With PBEsol, we obtain for orthorhombic NbWO4 (Cmmm, #65) a density ρ of 8.344 g/cm^3, a nearest-neighbor distance averaged over all atoms of 1.990 Å, a cell length a of 6.977 Å, a lattice constant b of 7.038 Å, a lattice parameter c of 2.762 Å and an average of the 6 shortest interatomic distances from the W site of 2.004 Å.
Calculations on trigonal Ba2SrF6 (P-3m1, #164) with PBEsol yield a static k value of 8.4.
Calculations on tetragonal TaAlCa2O6 (P4/mmm, #123) with SevenNet-l3i5 (machine-learned potential) yield a G_H of 97.08 GPa, a Young's modulus (Voigt–Reuss–Hill average) of 245.9 GPa, a stiffness matrix element C11 of 376.1 GPa, a stiffness matrix element C12 of 97.24 GPa, a stiffness matrix element C13 of 98.84 GPa and a stiffness matrix element C33 of 260.2 GPa.
With PET-MAD-S 1.6+D3(BJ) (machine-learned potential), we obtain for cubic HgLiP (F-43m, #216) a longitudinal sound velocity v_l (polycrystalline) of 3.829 km/s, a polycrystalline transverse sound velocity of 2.172 km/s and a Debye temperature Θ_D from the average sound velocity of 271.6 K.
With LDA, we obtain for trigonal Pd2Co5Ni (P3m1, #156) (-3% biaxial strain in the (0001) plane) a lattice strain perpendicular to the (0001) planes of 2.212 %.
With PET-MAD-S 1.6 (machine-learned potential), we obtain for trigonal ScGaY2P4 (P3m1, #156) (at 3 GPa) a volume of 24.7 Å³ per atom.
Calculations on orthorhombic PdCo2Fe (Pmm2, #25) with PBE (remark: doubtful: it includes the strain energy of another functional's geometry) yield an E_f of 0.09 eV atom⁻¹.
With PBE, we obtain for cubic Ca3NAs (Pm-3m, #221) a lowest Γ-point phonon frequency excluding acoustic modes (imaginary reported as negative) of 88.07 cm⁻¹.